Simulation summary

formula, system, method, remark, mean Ca polar displacement ⟨ua⟩ [Å], average b-axis polar displacement of calcium atoms [Å], mean polar displacement Δ_Ca along c [Å], ionic polarization calculated from formal charges [μC/cm²]
CaO in the rock-salt structure with Be occupying 1 of the 16 Ca sites in the cell, "space group R3m, zero stress, pseudocubic axes with a ≤ b ≤ c", PBEsol, not checked against measurements; includes local shifts around the defects, 0.031, 0.031, 0.031, 13.8